At the r²SCAN level, interstitial Ta in GeSi3 (P-4m2) (an ordered alloy) (remark: may be far off, from a poor partition) shows a QTAIM charge of the Ta atom with the defect in the 0 charge state of 0.76 e.